Computed values

| formula | case | method | remark | typical Al–Al nearest-neighbor distance [angstrom] | typical distance from Al to its nearest Ru neighbor [angstrom] | typical Ru–Ru nearest-neighbor distance [angstrom] |
|---|---|---|---|---|---|---|
| RuAl with an amorphous structure | structure obtained by quenching the liquid | DFT (PBEsol) | one sample is partly crystalline; a learned potential made the glass | 2.64 | 2.48 | 2.60 |